DFT results

| compound | symmetry | functional | formation energy per atom [eV/atom] |
|---|---|---|---|
| C$_4$N$_5$S$_3$ | P$\bar{1}$, no. 2 | rVV10 | 0.27 |